Computed values

CCSD(T)//ωB97X-D3(BJ) run on gaseous BCl3(NHMe2), name: trichloro(dimethylamine)boron (remark: not checked against measurements) finished: vertical IE = 10.39 eV, AIE (cation is a loosely bound fragment complex) = 9.36 eV
CCSD(T)//ωB97X-D3(BJ) run on gaseous TiH3(SH), name: trihydrido(sulfanyl)titanium (remark: not checked against measurements) finished: vertical IE = 10.56 eV, adiabatic ionisation potential (AIP) for forming the rearranged cation = 7.68 eV, vertical electron affinity = 1.42 eV, EA (adiabatic) = 1.87 eV, vertical photodetachment energy of the anion = 2.09 eV
B2GP-PLYP-D3(BJ)//ωB97X-D3(BJ) run on gaseous GeCl(NMe2), name: chloro(dimethylamido)germanium (remark: not checked against measurements) finished: vertical IE = 9.02 eV, IP_ad = 8.41 eV, vertical electron affinity = 0.07 eV, EA (adiabatic) = 0.50 eV, vertical photodetachment energy of the anion = 1.33 eV
ωB97M-V//ωB97X-D3(BJ) run on gaseous ReO3Cl, name: chlorotrioxorhenium (remark: not checked against measurements) finished: vertical IE = 12.30 eV, IP_ad = 11.95 eV, EA (adiabatic) = 2.08 eV
r²SCAN-D4//ωB97X-D3(BJ) run on gaseous IrCl2(NH2), name: amidodichloroiridium (remark: not checked against measurements) finished: vertical IE = 8.28 eV, IP_ad = 8.23 eV, vertical electron affinity = 1.47 eV, EA (adiabatic) = 2.19 eV, vertical photodetachment energy of the anion = 2.54 eV
B2GP-PLYP-D3(BJ)//ωB97X-D3(BJ) run on gaseous InMe(OSiMe3), name: methyl(trimethylsiloxo)indium (remark: not checked against measurements) finished: vertical IE = 7.47 eV, IP_ad = 6.41 eV, vertical electron affinity = 1.47 eV, EA (adiabatic) = 1.92 eV, vertical photodetachment energy of the anion = 2.26 eV
ωB97M-V//ωB97X-D3(BJ) run on gaseous P(iPr)Cl2, name: dichloro(isopropyl)phosphine finished: vertical IE = 9.39 eV
r²SCAN-D4//ωB97X-D3(BJ) run on gaseous Al(OAc), name: (acetato)aluminium (remark: not checked against measurements) finished: vertical IE = 7.97 eV, IP_ad = 7.63 eV
B2GP-PLYP-D3(BJ)//ωB97X-D3(BJ) run on gaseous MoCpBr2, name: dibromo(cyclopentadienyl)molybdenum (remark: not checked against measurements) finished: vertical IE = 7.28 eV, IP_ad = 7.03 eV, vertical electron affinity = 1.66 eV, EA (adiabatic) = 1.87 eV, vertical photodetachment energy of the anion = 2.03 eV
PBE0-D3(BJ)//ωB97X-D3(BJ) run on gaseous HfCp(OMe)2, name: (cyclopentadienyl)dimethoxohafnium (remark: not checked against measurements) finished: vertical IE = 5.77 eV, IP_ad = 5.65 eV
r²SCAN-D4//ωB97X-D3(BJ) run on gaseous BF(OH)2, name: fluorodihydroxyborane (remark: not checked against measurements) finished: vertical IE = 12.26 eV, IP_ad = 11.74 eV
B2GP-PLYP-D3(BJ)//ωB97X-D3(BJ) run on gaseous Cu(NH2), name: amidocopper (remark: not checked against measurements) finished: vertical IE = 8.49 eV, IP_ad = 7.96 eV, vertical electron affinity = 0.64 eV, EA (adiabatic) = 0.66 eV, vertical photodetachment energy of the anion = 0.72 eV
r²SCAN-D4//ωB97X-D3(BJ) run on gaseous COS, name: carbonyl sulfide (remark: this method's mean absolute error is over its lab check's limit) finished: vertical IE = 11.24 eV
PBE0-D3(BJ)//ωB97X-D3(BJ) run on gaseous CrOBr3, name: tribromooxochromium (remark: not checked against measurements; the double hybrid and the other functionals disagree) finished: vertical IE = 9.81 eV, vertical photodetachment energy of the anion = 4.64 eV
PBE0-D3(BJ)//ωB97X-D3(BJ) run on gaseous W(vinyl)F5, name: pentafluoro(vinyl)tungsten (remark: not checked against measurements) finished: vertical IE = 10.95 eV, adiabatic ionisation potential (AIP) for forming the rearranged cation = 9.26 eV, vertical electron affinity = 2.46 eV, EA (adiabatic) = 2.88 eV, vertical photodetachment energy of the anion = 3.31 eV
ωB97M-V//ωB97X-D3(BJ) run on gaseous GeF3, name: trifluorogermyl radical (remark: not checked against measurements) finished: vertical IE = 11.49 eV, IP_ad = 10.12 eV, vertical electron affinity = 2.99 eV, EA (adiabatic) = 3.81 eV, vertical photodetachment energy of the anion = 4.43 eV
B2GP-PLYP-D3(BJ)//ωB97X-D3(BJ) run on gaseous ZnMe(NiPr2), name: (diisopropylamido)(methyl)zinc (remark: not checked against measurements) finished: vertical IE = 7.28 eV, IP_ad = 7.04 eV
CCSD(T)//ωB97X-D3(BJ) run on gaseous BiF3, name: bismuth trifluoride (remark: not checked against measurements) finished: vertical IE = 12.70 eV, IP_ad = 12.48 eV, vertical electron affinity = 0.67 eV, EA (adiabatic) = 1.40 eV, vertical photodetachment energy of the anion = 3.29 eV
PBE0-D3(BJ)//ωB97X-D3(BJ) run on gaseous IrH, name: iridium monohydride (remark: not checked against measurements) finished: vertical IE = 8.82 eV, IP_ad = 8.82 eV
CCSD(T)//ωB97X-D3(BJ) run on gaseous NMe3, name: trimethylamine finished: vertical IE = 8.52 eV, IP_ad = 7.82 eV
PBE0-D3(BJ)//ωB97X-D3(BJ) run on gaseous AlCl3(CO), name: carbonyltrichloroaluminium (remark: not checked against measurements) finished: vertical IE = 10.97 eV, IP_ad = 10.64 eV, vertical electron affinity = 0.56 eV, EA (adiabatic) = 1.77 eV, vertical photodetachment energy of the anion = 2.92 eV
B2GP-PLYP-D3(BJ)//ωB97X-D3(BJ) run on gaseous HNO, name: nitroxyl (remark: not checked against measurements) finished: vertical IE = 10.48 eV, IP_ad = 10.01 eV, EA (adiabatic) = 0.42 eV, vertical photodetachment energy of the anion = 0.74 eV
CCSD(T)//ωB97X-D3(BJ) run on gaseous AlBrI, name: bromoiodoaluminium (remark: not checked against measurements) finished: vertical IE = 8.14 eV, vertical electron affinity = 1.99 eV, EA (adiabatic) = 2.59 eV, vertical photodetachment energy of the anion = 3.03 eV
B2GP-PLYP-D3(BJ)//ωB97X-D3(BJ) run on gaseous SiH3(iPr), name: isopropylsilane (remark: not checked against measurements) finished: vertical IE = 10.31 eV, IP_ad = 9.25 eV